{"formula": "CoPt2", "sg": "#63", "case": "(001) surface plane, slab thickness = 3.8 Å", "xc": "PBEsol+SOC", "work function [eV]": 5.46}
{"formula": "ScInTe2", "case": "film, in (10-10) orientation,, around 11 Å in thickness, indices relative to the ordered structure's axes, outermost In exchanged for Tl", "xc": "r2SCAN", "work function [eV]": 3.62}
{"formula": "Ba3Pd2Ge4", "sg": "#12", "case": "(110) surface plane, slab thickness = 7.9 Å", "xc": "HSE06", "work function [eV]": 3.03}
{"formula": "Ga2TeS", "case": "Cd substituting for Ga (next to 1 Ga, 1 S and 2 Te) in a sheet, 1 in 16", "xc": "r2SCAN+D4", "work function [eV]": 5.58}
{"formula": "IrCuO4", "sg": "I41md", "case": "(110) surface, 6.6 Å film", "xc": "LDA", "work function [eV]": 6.93}
{"formula": "Mn2AuC", "sg": "#166", "case": "(11-20) surface plane, slab thickness = 5.8 Å", "xc": "HSE06", "remark": "doubtful", "work function [eV]": 3.98}
{"formula": "Y4ScSb5", "case": "film, in (100) orientation,, ~14 Å thick ({310} of the parent cubic lattice)", "xc": "HSE06", "work function [eV]": 4.16}
{"formula": "Co3Ni2", "sg": "#166", "case": "(0001) surface plane, slab thickness = 10.0 Å", "xc": "N12", "work function [eV]": 4.56}